Calculations on beta-MgPd₃ (Pm3̄m) with GGA-PBEsol yield a bulk resistivity at room temperature of 9 μΩ-cm.